{"formula": "Al₂O₃(0001) (α phase, clean surface)", "case": "surface Al atom (bonded to 3 O, and to F of the adsorbate; 0.3 Å above the adsorbate-free surface's top heavy atom; one of 3 alike) beside intact adsorbed TaF5, θ = 0.73 nm⁻²", "xc": "HSE06 ΔSCF on r²SCAN+rVV10 geometries", "remark": "its lab check passed, but had no case like this; its calibration, in a metal, may not carry over", "core-level Al 2p3/2 binding energy (from the vacuum level of the adsorbate-free surface, calibrated to one measured line) [eV]": 79.25}
{"formula": "bare Al(111)", "case": "surface Al atom (bonded to 9 Al, and to F of the adsorbate; 0.3 Å above the adsorbate-free surface's top heavy atom; one of 3 alike) beside intact adsorbed MoF6, coverage 0.91 per nm²", "xc": "r²SCAN ΔSCF on r²SCAN+rVV10 geometries", "remark": "its lab check passed, but had no case like this; at best metastable, as a reacted form is lower", "core-level Al 2p3/2 binding energy (from the Fermi level, calibrated to one measured line) [eV]": 73.16, "core-level Al 2p3/2 binding-energy shift (relative to the substrate's own line) [eV]": 0.51, "initial-state part of the Al 2p3/2 shift (relative to the substrate's own line) [eV]": 0.35, "final-state (screening) part of the Al 2p3/2 shift (relative to the substrate's own line) [eV]": 0.16}
{"formula": "clean AlN(101̄0) surface", "case": "surface Al atom (bonded to 3 N, and to Cl of the adsorbate; level with the adsorbate-free surface's top heavy atom) beside reacted SiHCl3 (split into Cl2HSi (on Al and N) and Cl (on Al)), θ = 1.08 nm⁻²", "xc": "HSE06 ΔSCF on r²SCAN+rVV10 geometries", "remark": "its lab check passed, but had no case like this; its calibration, in a metal, may not carry over; other products may be lower", "core-level Al 2p3/2 binding energy (from the vacuum level of the adsorbate-free surface, calibrated to one measured line) [eV]": 78.66}